Computed values

| crystal | space group | theory | permittivity at 633 nm (ε1) | permittivity at 633 nm (ε2) |
|---|---|---|---|---|
| Ta4W3Mo | Pmmm | r2SCAN | -3.1 | 15 |